First-principles data

With DFT-r2SCAN, we obtain for MgGa₂SnN₄(110) surface in Pmn2₁ a surface energy σ of 1.59 J m-2.

Calculations on Y₄Mo₄O₁₁ in Pbam with r2SCAN+U yield a calculated smallest direct gap of 1.75 eV and a calculated SOC-corrected band gap of 1.45 eV.

With r2SCAN+rVV10, we obtain for LaBi₃Ti₃O₁₂ in Pc a net magnetic moment μ of 0.00 μB/atom.

Calculations on PtBiSb in P2₁3 with r2SCAN+rVV10 yield an incompressibility of 109 GPa.